formula; symmetry; functional; V/N [Å3/atom]
CoFe3N4; Pc; PBEsol; 9